Relaxed structures from a DFT study of a C vacancy near the interface of SiO2 on 4H-SiC(1-100)

They can include metastable forms and reference structures, such as a clean host or a free molecule. Learned potentials proposed many of the starting structures, and made any amorphous part.

A periodic cell (C79H4O69Si112, charge +2), relaxed in r2SCAN:
264
Lattice="12.3112 0 0 0 10.0772 0 -0.1149 0.7693 25.09" pbc="T T T"
Si 4.49 5.323 0.142
C 4.608 7.22 0.146
Si 7.628 5.172 0.153
C 7.768 7.076 0.198
C 1.49 7.193 0.227
H 3.036 10.037 0.164
Si 10.755 5.136 0.34
Si 1.471 5.308 0.297
C 10.742 7.035 0.365
Si 5.852 2.804 0.982
C 6.07 4.605 1.034
Si 6.171 7.766 1.049
Si -0.002 2.664 1.147
Si 2.982 2.808 1.099
C 9.131 4.538 1.144
Si 3.048 7.773 1.126
C 12.299 4.542 1.172
C 3.029 4.693 1.176
Si 9.218 7.733 1.207
Si 12.288 7.76 1.182
C 3.047 9.64 1.189
C 12.238 9.642 1.184
C 6.183 9.698 1.163
C 9.205 9.654 1.189
Si 9.256 2.723 1.266
Si 1.503 0.193 2.043
Si 4.584 0.198 2.026
C 1.529 2.09 2.029
C 4.538 2.102 1.996
Si 10.749 0.173 2.11
C 10.759 2.07 2.089
Si 7.692 10.14 2.118
C 6.159 7.118 2.844
Si 6.106 5.221 2.881
Si 9.199 5.218 2.93
Si 3.043 5.261 2.947
C 3.059 7.145 2.91
C 12.294 7.105 2.939
Si 12.293 5.207 2.952
C 9.219 7.105 2.954
Si 1.524 2.713 3.823
Si 4.574 2.725 3.803
C 1.518 4.599 3.837
C 4.59 4.605 3.795
C 7.652 4.577 3.771
C 10.738 4.59 3.816
Si 1.52 7.749 3.831
Si 7.674 7.711 3.82
Si 10.766 7.727 3.85
Si 4.602 7.751 3.787
C 1.509 9.638 3.816
C 4.602 9.644 3.795
Si 7.694 2.707 3.862
Si 10.773 2.71 3.855
C 7.681 9.624 3.864
C 10.749 9.617 3.855
C 6.135 2.07 4.641
Si -0.015 0.182 4.735
Si 3.052 0.184 4.706
Si 6.121 0.176 4.718
C -0.012 2.08 4.712
C 3.059 2.082 4.689
C 9.223 2.067 4.707
Si 9.231 0.169 4.755
Si 1.513 5.228 5.623
Si 4.591 5.229 5.59
Si 7.666 5.214 5.601
Si 10.749 5.225 5.61
C 1.519 7.122 5.604
C 4.604 7.124 5.564
C 7.675 7.109 5.583
C 10.756 7.113 5.61
Si -0.022 2.708 6.497
Si 3.051 2.707 6.477
Si 6.141 2.705 6.464
Si 9.218 2.707 6.513
C 3.06 4.595 6.489
C 6.126 4.587 6.455
C 9.211 4.591 6.477
C 12.277 4.595 6.497
Si -0.021 7.741 6.515
Si 3.063 7.742 6.49
Si 6.136 7.74 6.481
Si 9.22 7.736 6.503
C -0.022 9.629 6.498
C 3.055 9.63 6.474
C 6.139 9.63 6.475
C 9.221 9.626 6.506
C 4.603 2.074 7.311
C 7.672 2.076 7.347
C 1.509 2.079 7.356
C 10.758 2.084 7.391
Si 1.515 10.261 7.386
Si 4.595 10.255 7.363
Si 7.678 10.258 7.383
Si 10.762 10.261 7.41
Si 6.128 5.222 8.244
C 6.15 7.114 8.239
Si 3.06 5.222 8.291
Si 9.215 5.227 8.277
Si 12.27 5.226 8.294
C -0.031 7.117 8.289
C 3.068 7.116 8.266
C 9.217 7.118 8.267
Si 1.496 2.698 9.138
Si 4.604 2.704 9.085
Si 7.67 2.706 9.135
C 1.497 4.587 9.15
C 7.661 4.592 9.096
C 4.603 9.614 9.12
C 7.686 9.631 9.144
Si 10.758 2.713 9.199
C 4.614 4.591 9.163
C 10.734 4.603 9.21
Si 1.521 7.742 9.164
Si 4.627 7.73 9.15
Si 7.681 7.746 9.16
Si 10.738 7.746 9.196
C 1.509 9.628 9.156
C 10.763 9.635 9.178
C 3.063 2.046 9.91
C 6.117 2.068 9.959
C 9.202 2.077 10.022
Si 3.068 10.225 10.019
Si 6.134 10.261 10.004
C -0.008 2.096 10.108
Si -0.016 10.269 10.095
Si 9.223 10.271 10.058
Si 1.49 5.234 10.928
Si 7.651 5.233 10.855
C 1.525 7.125 10.933
C 4.67 7.111 10.928
C 7.686 7.131 10.936
Si 4.654 5.218 10.992
Si 10.726 5.257 11.03
C 10.717 7.149 10.995
Si 3.045 2.698 11.618
Si 6.072 2.674 11.723
C 3.041 4.586 11.747
Si 9.216 2.683 11.805
C 9.127 4.559 11.777
Si 3.116 7.696 11.783
Si -0.023 7.764 11.818
Si 6.178 7.799 11.837
C 3.08 9.566 11.795
C 6.143 9.672 11.764
C 9.226 9.692 11.84
Si -0.008 2.754 11.938
C 6.212 4.547 11.858
C -0.038 4.649 11.93
Si 9.18 7.815 11.885
C -0.014 9.626 11.884
C 4.522 2.085 12.593
C 7.609 2.112 12.634
C 1.618 2.046 12.65
C 10.741 2.085 12.72
Si 1.574 10.219 12.697
Si 4.598 10.273 12.662
Si 7.653 10.324 12.683
Si 10.767 10.29 12.801
O 8.701 4.943 13.146
O 3.291 6.923 13.232
O 12.246 7.104 13.316
Si 7.16 4.447 13.534
Si 2.997 5.332 13.463
O 6.385 7.486 13.46
O 8.974 7.556 13.511
Si 0.084 5.506 13.624
H 10.671 2.477 13.745
O 2.129 2.522 13.947
O 7.311 2.832 13.885
Si 3.774 2.769 14.134
H 4.633 9.811 14.063
O 1.567 5.243 14.198
O 1.726 9.707 14.222
O 7.61 9.711 14.193
O 4.016 4.397 14.325
Si 7.654 8.081 14.344
O 10.822 9.82 14.366
O 11.372 5.084 14.793
O 6.657 5.124 14.873
O 4.209 2.065 15.492
O 2.788 7.733 15.746
Si 1.756 8.992 15.671
O 7.642 7.802 15.935
Si 11.183 9.405 15.898
O 0.231 8.513 15.963
Si 11.323 4.685 16.362
Si 6.107 5.159 16.393
O 11.005 3.099 16.453
O 5.072 6.407 16.456
O 9.947 8.671 16.601
O 11.507 0.613 16.804
Si 3.985 7.522 16.834
O 2.274 10.096 16.752
Si 4.199 2.833 16.921
O 5.488 3.779 16.962
O 2.953 3.855 17.073
O 0.445 4.935 17.116
O 10.117 5.464 17.083
O 4.619 9.022 17.104
Si 8.498 8.35 17.239
O 7.413 5.271 17.29
Si 11.689 2.036 17.463
O 0.927 2.427 17.71
Si 3.581 10.15 17.723
Si 1.528 3.93 17.809
O 4.166 1.572 17.944
Si 8.798 5.545 18.015
O 7.766 9.643 17.953
O 3.254 7.094 18.226
O 8.671 7.152 18.357
O 11.022 2.148 18.929
O 8.906 4.384 19.168
O 3.175 9.594 19.197
O 1.802 4.348 19.35
Si 8.013 10.219 19.477
Si 3.326 8.016 19.554
O 9.585 9.802 19.615
O 7.889 1.798 19.773
O 4.802 7.78 20.172
Si 8.567 3.252 20.304
O 11.685 8.163 20.344
Si 11.278 2.167 20.524
O 2.085 7.606 20.486
O 7.013 9.334 20.469
Si 10.672 9.389 20.725
Si 1.194 4.344 20.837
O 0.2 3.084 21.016
Si 6.111 8.089 21.049
O 11.536 0.649 21.052
O 9.902 2.79 21.111
O 0.377 5.737 21.061
Si 0.602 7.343 21.053
O 6.938 6.698 21.248
O 7.783 4.178 21.44
O 2.433 4.155 21.919
O 9.683 8.999 21.95
Si 7.802 5.65 22.133
O 9.241 6.428 22.368
O 5.515 8.381 22.535
O 0.603 7.891 22.573
Si 9.381 7.903 23.051
O 2.927 8.981 23.112
Si 2.728 4.52 23.451
Si 1.39 8.798 23.62
Si 4.466 8.947 23.586
O 4.082 5.437 23.74
O 7.306 5.465 23.701
O 0.754 10.314 23.677
O 7.638 0.884 23.846
O 4.939 10.523 23.762
O 10.472 0.929 23.909
O 1.446 5.419 23.901
O 8.013 8.264 23.916
H 10.662 5.467 24.026
O 10.654 8.131 24.05
Si 6.177 1.107 24.537
Si 11.981 1.051 24.555
Si 9.044 1.19 24.608
O 2.873 3.278 24.551
O 6.008 2.745 24.724
O -0.1 2.673 24.765
O 8.92 2.806 24.917

A periodic cell (C79H4O69Si112, charge +3, net moment 1 μB), relaxed in r2SCAN:
264
Lattice="12.3112 0 0 0 10.0772 0 -0.1149 0.7693 25.09" pbc="T T T"
Si 4.488 5.327 0.139
C 4.606 7.223 0.145
Si 7.627 5.174 0.15
C 7.766 7.078 0.197
C 1.489 7.195 0.226
H 3.035 10.038 0.163
Si 10.755 5.139 0.335
Si 1.471 5.31 0.294
C 10.741 7.038 0.363
Si 5.838 2.812 0.971
C 6.069 4.608 1.034
Si 6.17 7.768 1.045
Si -0.002 2.667 1.145
Si 2.98 2.811 1.097
C 9.132 4.542 1.144
Si 3.047 7.775 1.122
C 12.298 4.544 1.171
C 3.028 4.695 1.175
Si 9.217 7.735 1.205
Si 12.288 7.762 1.177
C 3.047 9.642 1.188
C 12.239 9.645 1.183
C 6.183 9.701 1.163
C 9.205 9.656 1.189
Si 9.261 2.729 1.265
Si 1.502 0.195 2.038
Si 4.584 0.2 2.021
C 1.528 2.092 2.03
C 4.537 2.104 1.995
Si 10.749 0.175 2.106
C 10.761 2.072 2.089
Si 7.692 10.139 2.116
C 6.158 7.12 2.844
Si 6.106 5.223 2.877
Si 9.199 5.22 2.926
Si 12.293 5.209 2.948
Si 3.043 5.264 2.943
C 3.059 7.147 2.91
C 12.295 7.107 2.938
C 9.219 7.107 2.954
Si 1.525 2.715 3.82
Si 4.575 2.728 3.799
Si 7.697 2.702 3.841
C 1.518 4.601 3.838
C 4.59 4.607 3.796
C 7.652 4.577 3.77
C 10.738 4.591 3.817
Si 7.674 7.712 3.815
Si 10.767 7.729 3.844
Si 1.521 7.751 3.826
Si 4.602 7.753 3.781
C 1.51 9.64 3.816
C 4.603 9.646 3.795
Si 10.774 2.711 3.852
C 7.681 9.625 3.865
C 10.75 9.618 3.855
C 6.137 2.072 4.64
Si -0.014 0.183 4.73
Si 3.053 0.186 4.701
Si 6.122 0.179 4.712
Si 9.232 0.171 4.749
C -0.011 2.081 4.713
C 3.061 2.084 4.69
C 9.224 2.068 4.708
Si 1.513 5.23 5.619
Si 4.591 5.232 5.585
Si 7.666 5.214 5.592
Si 10.749 5.227 5.604
C 1.519 7.123 5.605
C 4.605 7.127 5.564
C 7.674 7.11 5.583
C 10.757 7.114 5.61
Si -0.019 2.708 6.491
Si 3.052 2.709 6.472
Si 6.142 2.707 6.454
Si 9.219 2.707 6.503
C 3.06 4.598 6.491
C 6.127 4.59 6.456
C 9.211 4.591 6.478
C 12.276 4.595 6.499
Si -0.02 7.741 6.509
Si 3.064 7.744 6.485
Si 6.136 7.743 6.473
Si 9.219 7.737 6.494
C -0.019 9.629 6.499
C 3.057 9.633 6.475
C 6.14 9.633 6.475
C 9.222 9.626 6.506
C 4.604 2.078 7.312
C 7.673 2.079 7.347
C 1.51 2.079 7.357
C 10.759 2.082 7.391
Si 1.518 10.261 7.382
Si 4.596 10.259 7.358
Si 7.68 10.261 7.374
Si 10.764 10.258 7.402
Si 6.124 5.227 8.235
C 6.15 7.118 8.239
Si -0.038 5.227 8.287
Si 3.058 5.226 8.285
Si 9.213 5.229 8.268
C -0.03 7.117 8.29
C 3.069 7.12 8.268
C 9.216 7.119 8.265
Si 1.5 2.698 9.133
Si 4.599 2.709 9.078
Si 7.667 2.71 9.123
C 7.66 4.594 9.099
Si 4.627 7.736 9.146
C 4.607 9.62 9.123
C 7.689 9.637 9.145
Si 10.772 2.708 9.183
C 1.495 4.587 9.153
C 4.614 4.597 9.167
C 10.729 4.598 9.215
Si 1.522 7.743 9.162
Si 7.681 7.75 9.15
Si 10.738 7.741 9.187
C 1.513 9.629 9.158
C 10.767 9.631 9.178
C 3.064 2.049 9.916
C 6.118 2.076 9.958
C 9.205 2.079 10.019
Si 3.07 10.229 10.019
Si 6.137 10.268 10
Si 9.232 10.261 10.049
C -0.006 2.092 10.11
Si -0.01 10.263 10.093
Si 7.629 5.244 10.84
Si 1.49 5.236 10.925
C 1.524 7.125 10.936
C 4.671 7.124 10.931
C 7.684 7.136 10.934
Si 4.634 5.233 10.986
Si 10.746 5.242 11.02
C 10.711 7.134 10.997
Si 3.041 2.704 11.621
Si 6.047 2.691 11.703
Si 9.258 2.656 11.775
C 3.035 4.591 11.752
C 9.084 4.562 11.817
Si 3.114 7.703 11.787
Si -0.021 7.755 11.823
Si 6.179 7.807 11.842
C 3.087 9.572 11.799
C 6.153 9.694 11.771
C 9.238 9.688 11.838
Si 0.003 2.748 11.931
C -0.043 4.639 11.937
C 6.199 4.561 11.866
Si 9.182 7.807 11.882
C -0.009 9.618 11.884
C 4.522 2.096 12.601
C 7.587 2.134 12.649
C 1.62 2.042 12.659
C 10.739 2.075 12.724
Si 1.579 10.211 12.706
Si 4.598 10.281 12.671
Si 7.683 10.306 12.686
Si 10.784 10.27 12.808
O 8.71 4.907 13.156
O 3.291 6.929 13.235
O 12.236 7.098 13.318
Si 7.114 4.491 13.528
Si 2.991 5.341 13.469
O 6.391 7.484 13.462
O 8.969 7.528 13.505
Si 0.078 5.503 13.637
H 10.665 2.475 13.746
O 7.422 2.855 13.848
O 2.124 2.521 13.952
Si 3.764 2.778 14.148
H 4.643 9.822 14.073
O 1.562 5.243 14.201
O 1.731 9.698 14.225
O 7.634 9.706 14.193
O 4.014 4.405 14.324
Si 7.662 8.073 14.357
O 10.821 9.81 14.368
O 11.36 5.071 14.792
O 6.641 5.101 14.892
O 4.225 2.075 15.495
O 2.79 7.727 15.748
Si 1.757 8.985 15.681
O 7.645 7.795 15.94
Si 11.185 9.398 15.909
O 0.231 8.504 15.959
Si 11.319 4.678 16.37
Si 6.099 5.159 16.428
O 10.999 3.092 16.454
O 5.072 6.407 16.461
O 9.943 8.663 16.597
O 11.51 0.612 16.798
Si 3.981 7.521 16.847
O 2.273 10.094 16.754
Si 4.194 2.83 16.937
O 5.484 3.776 16.985
O 2.947 3.852 17.066
O 0.445 4.932 17.109
O 10.115 5.465 17.083
O 4.615 9.021 17.108
O 7.421 5.271 17.29
Si 8.501 8.348 17.254
Si 11.687 2.033 17.47
O 0.925 2.426 17.707
Si 3.575 10.143 17.735
Si 1.525 3.929 17.813
O 4.159 1.566 17.949
Si 8.804 5.54 18.029
O 7.765 9.641 17.952
O 3.249 7.089 18.232
O 8.673 7.148 18.364
O 11.019 2.14 18.932
O 8.909 4.377 19.171
O 3.167 9.586 19.204
O 1.799 4.349 19.349
Si 8.013 10.216 19.482
Si 3.321 8.008 19.566
O 9.584 9.793 19.61
O 7.89 1.795 19.775
O 4.8 7.775 20.174
Si 8.568 3.246 20.312
O 11.679 8.154 20.345
Si 11.279 2.16 20.529
O 2.079 7.596 20.492
O 7.011 9.33 20.466
Si 10.669 9.383 20.726
Si 1.192 4.34 20.84
O 0.203 3.076 21.013
O 9.904 2.785 21.115
O 0.371 5.73 21.064
Si 0.595 7.336 21.057
Si 6.111 8.086 21.051
O 11.535 10.719 21.052
O 6.937 6.695 21.247
O 7.785 4.177 21.442
O 2.434 4.153 21.917
O 9.676 9.001 21.949
Si 7.802 5.649 22.134
O 9.24 6.428 22.372
O 5.517 8.381 22.537
O 0.598 7.889 22.576
Si 9.377 7.904 23.05
O 2.926 8.979 23.109
Si 2.729 4.52 23.448
Si 1.389 8.799 23.616
Si 4.464 8.95 23.583
O 4.082 5.438 23.74
O 7.304 5.464 23.701
O 0.753 10.315 23.676
O 7.637 0.886 23.844
O 4.936 10.525 23.762
O 10.471 0.935 23.909
O 1.446 5.419 23.901
O 8.011 8.267 23.917
H 10.663 5.467 24.024
O 10.651 8.136 24.05
Si 6.176 1.109 24.532
Si 11.982 1.054 24.552
Si 9.042 1.193 24.606
O 2.874 3.279 24.552
O 6.007 2.748 24.722
O -0.099 2.676 24.765
O 8.912 2.807 24.923

A periodic cell (C79H4O69Si112, charge +4), relaxed in r2SCAN:
264
Lattice="12.3112 0 0 0 10.0772 0 -0.1149 0.7693 25.09" pbc="T T T"
Si 7.626 5.174 0.144
Si 4.487 5.333 0.133
C 4.607 7.228 0.143
C 7.769 7.079 0.189
C 1.49 7.198 0.222
H 3.036 10.042 0.159
Si 10.755 5.139 0.328
Si 1.471 5.313 0.288
C 10.74 7.038 0.356
Si 5.827 2.819 0.959
C 6.068 4.612 1.032
Si 6.17 7.774 1.042
Si -0.001 2.671 1.14
Si 2.978 2.816 1.092
C 9.132 4.545 1.141
Si 3.047 7.78 1.116
C 12.299 4.548 1.168
C 3.029 4.699 1.173
Si 9.218 7.742 1.203
Si 12.29 7.768 1.172
C 3.047 9.646 1.185
C 12.239 9.649 1.179
C 6.184 9.707 1.16
C 9.205 9.66 1.187
Si 9.265 2.733 1.261
Si 1.502 0.199 2.033
Si 4.585 0.205 2.016
C 1.528 2.096 2.029
C 4.536 2.108 1.993
Si 7.692 0.068 2.113
Si 10.75 0.179 2.101
C 10.763 2.075 2.087
C 6.159 7.124 2.842
Si 6.106 5.226 2.872
Si 9.198 5.224 2.921
Si 12.293 5.213 2.941
Si 3.043 5.268 2.938
C 12.294 7.11 2.935
C 3.06 7.152 2.908
C 9.219 7.11 2.951
Si 1.526 2.719 3.814
Si 4.576 2.732 3.793
Si 7.699 2.7 3.826
Si 10.774 2.714 3.847
C 1.518 4.605 3.836
C 4.59 4.611 3.795
C 7.652 4.58 3.767
C 10.738 4.595 3.814
Si 7.673 7.717 3.811
Si 10.767 7.734 3.839
Si 1.521 7.756 3.82
Si 4.603 7.758 3.776
C 1.511 9.644 3.815
C 4.604 9.65 3.793
C 7.682 9.628 3.864
C 10.751 9.622 3.853
C 6.138 2.077 4.639
Si -0.013 0.187 4.725
Si 3.054 0.191 4.696
Si 6.122 0.184 4.708
Si 9.233 0.175 4.745
C -0.01 2.085 4.711
C 3.062 2.088 4.688
C 9.225 2.072 4.706
Si 1.513 5.235 5.612
Si 4.591 5.237 5.579
Si 7.665 5.218 5.583
Si 10.749 5.231 5.596
C 1.52 7.127 5.604
C 4.605 7.131 5.564
C 7.675 7.113 5.582
C 10.756 7.118 5.608
Si 6.142 2.712 6.447
Si -0.019 2.711 6.484
Si 3.052 2.713 6.465
Si 9.218 2.71 6.494
C 3.06 4.602 6.49
C 6.128 4.594 6.456
C 9.211 4.595 6.476
C 12.275 4.598 6.497
Si -0.021 7.746 6.503
Si 3.064 7.749 6.481
Si 6.136 7.748 6.469
Si 9.219 7.742 6.488
C -0.019 9.633 6.498
C 3.058 9.637 6.476
C 6.141 9.638 6.475
C 9.222 9.631 6.505
C 4.605 2.083 7.314
C 7.675 2.084 7.346
C 1.511 2.082 7.357
C 10.76 2.085 7.39
Si 1.518 10.264 7.379
Si 4.597 10.264 7.356
Si 7.68 10.266 7.371
Si 10.764 10.261 7.399
Si 6.125 5.234 8.231
C 6.152 7.124 8.239
Si -0.036 5.233 8.277
Si 3.059 5.233 8.278
Si 9.212 5.236 8.257
C -0.03 7.119 8.288
C 3.07 7.124 8.269
C 9.216 7.123 8.264
Si 1.5 2.702 9.124
Si 4.598 2.717 9.073
Si 7.668 2.716 9.115
C 7.663 4.6 9.104
Si 4.628 7.742 9.146
Si 7.681 7.756 9.149
C 4.61 9.626 9.126
C 7.69 9.644 9.146
Si 10.776 2.711 9.171
C 1.494 4.589 9.153
C 4.615 4.603 9.168
C 10.727 4.597 9.214
Si 1.521 7.746 9.16
Si 10.737 7.744 9.183
C 1.514 9.632 9.159
C 10.768 9.633 9.179
C 3.063 2.053 9.92
C 6.12 2.082 9.959
C 9.206 2.079 10.021
Si 3.069 10.234 10.021
Si 6.14 10.275 10.004
C -0.006 2.091 10.112
Si -0.009 10.261 10.095
Si 9.235 10.262 10.052
Si 7.634 5.258 10.84
Si 1.49 5.241 10.921
C 1.523 7.127 10.936
C 4.672 7.133 10.934
C 7.684 7.144 10.934
Si 4.633 5.243 10.983
Si 10.752 5.248 11.006
C 10.71 7.132 10.993
Si 3.042 2.718 11.617
Si 6.043 2.706 11.692
Si 9.28 2.667 11.762
C 3.035 4.599 11.755
C 9.074 4.55 11.83
Si -0.023 7.75 11.827
Si 3.111 7.707 11.791
Si 6.182 7.811 11.849
C 3.088 9.58 11.801
C 6.154 9.703 11.779
C 9.239 9.687 11.843
Si 0 2.751 11.918
C -0.048 4.633 11.939
C 6.206 4.567 11.872
Si 9.181 7.806 11.888
C -0.011 9.614 11.886
C 4.522 2.104 12.602
C 1.631 2.036 12.679
C 7.573 2.126 12.68
C 10.737 2.061 12.737
Si 1.571 10.199 12.723
Si 4.598 10.288 12.681
Si 7.691 10.3 12.709
Si 10.787 10.259 12.826
O 8.719 4.893 13.169
O 3.287 6.937 13.238
O 12.231 7.091 13.319
Si 7.116 4.506 13.539
Si 2.988 5.351 13.476
O 6.396 7.477 13.464
O 8.97 7.52 13.506
Si 0.069 5.498 13.648
H 10.669 2.473 13.755
O 7.424 2.853 13.845
O 2.124 2.509 13.956
H 4.641 9.835 14.084
Si 3.768 2.788 14.159
O 1.558 5.235 14.198
O 1.73 9.679 14.232
O 7.639 9.693 14.207
O 4.012 4.412 14.323
Si 7.666 8.058 14.371
O 10.825 9.8 14.377
O 11.351 5.057 14.792
O 6.634 5.09 14.904
O 4.237 2.078 15.494
Si 1.757 8.968 15.696
O 2.789 7.712 15.754
O 7.644 7.776 15.949
Si 11.185 9.384 15.926
O 0.229 8.489 15.963
O 10.999 3.077 16.45
Si 11.315 4.664 16.376
Si 6.098 5.154 16.449
O 5.07 6.4 16.468
O 9.938 8.647 16.595
O 11.51 0.598 16.809
O 2.272 10.086 16.756
Si 4.193 2.824 16.949
Si 3.978 7.512 16.859
O 5.484 3.769 16.996
O 2.943 3.841 17.058
O 0.444 4.921 17.102
O 10.112 5.453 17.083
O 4.611 9.013 17.112
O 7.425 5.263 17.297
Si 8.5 8.335 17.267
Si 11.685 2.023 17.476
O 0.924 2.416 17.703
Si 3.572 10.133 17.744
Si 1.522 3.919 17.813
O 4.157 1.556 17.949
Si 8.808 5.53 18.04
O 7.763 9.632 17.952
O 3.244 7.081 18.241
O 8.676 7.138 18.374
O 11.018 2.141 18.935
O 8.915 4.366 19.177
O 3.16 9.577 19.209
O 1.797 4.342 19.347
Si 8.014 10.21 19.484
Si 3.318 8 19.576
O 9.586 9.786 19.602
O 7.891 1.787 19.776
O 4.8 7.772 20.176
Si 8.57 3.235 20.318
O 11.678 8.146 20.342
Si 11.28 2.154 20.533
O 2.079 7.588 20.504
O 7.014 9.323 20.466
Si 10.671 9.377 20.719
Si 1.191 4.334 20.839
O 0.205 3.069 21.016
O 11.538 10.711 21.049
O 9.904 2.774 21.123
O 0.368 5.722 21.065
Si 0.591 7.328 21.059
Si 6.112 8.081 21.051
O 6.938 6.689 21.246
O 7.784 4.168 21.445
O 2.436 4.151 21.914
O 9.676 8.998 21.943
Si 7.8 5.641 22.131
O 9.237 6.422 22.375
O 5.521 8.379 22.538
O 0.588 7.886 22.579
Si 9.373 7.902 23.041
O 2.925 8.976 23.104
Si 2.73 4.52 23.442
Si 1.388 8.8 23.608
Si 4.464 8.952 23.575
O 4.083 5.439 23.738
O 7.301 5.46 23.7
O 0.754 10.317 23.673
O 7.636 0.888 23.84
O 4.933 10.527 23.76
O 10.471 0.939 23.906
O 1.448 5.418 23.898
O 8.011 8.271 23.917
H 10.664 5.466 24.017
O 10.64 8.144 24.052
Si 6.174 1.112 24.525
Si 11.983 1.058 24.544
Si 9.041 1.196 24.6
O 2.877 3.281 24.551
O 6.005 2.751 24.717
O -0.098 2.679 24.762
O 8.907 2.809 24.924
